Simulation summary

rocksalt TiC (space group Fm-3m, No. 225), substitutional silver impurity at the titanium site, 1 in 16 by r2SCAN => lattice constant a 4.345 Å, mean distance from the doped site to its 6 nearest neighbours 2.256 Å, change in volume per atom 1.176 %
TaNbSi (space group Fmmm), Zr substituting for Ta, 1 in 12 by r2SCAN => lattice constant a 5.087 Å, lattice constant b 8.770 Å, lattice constant c 8.754 Å, mean distance from the doped site to its 15 nearest neighbours 3.054 Å, change in volume per atom 0.742 %
intermetallic CoCu3 (space group P-6m2, No. 187), (11-20) surface plane, 7.5 Å film by PBEsol => work function 4.53 eV
perovskite YFeO3, (1 0 0) surface plane, 5.5 Å film by vdW-DF => density of states within about 0.2 eV of the Fermi level 0.486 states/eV per atom, spin polarisation near the Fermi level -61.93 %, largest spin moment on one atom 2.871 μB
intermetallic Co4PdNi (space group P3m1, No. 156), (11-20) surface plane, 3.8 Å film by r2SCAN => surface energy 2.25 J/m²
Ti4Ru2NiPtBi4 (space group I-4, No. 82) by HSE06 => calculated band gap 0.95 eV
zirconium niobium telluride Zr3NbTe8 (space group R-3m, No. 166), 2D sheet, 2 layers by LDA (remark: doubtful) => work function 5.00 eV
SrPdAgSi2 (space group I-4m2), (100) surface, 6.5 Å film by r2SCAN => density of states within about 0.2 eV of the Fermi level 0.574 states/eV per atom